DFT results

[DFT-PBEsol] Ru₂CoCu (space group Pmmm), (110) slab, 8.4 Å slab (remark: doubtful): surface energy = 2.3 J/m2
[PET-OMAD-S (machine-learned potential)] Ti₂GaAl (space group Pmmm), (110) slab, 9.3 Å slab: surface energy = 1.7 J/m2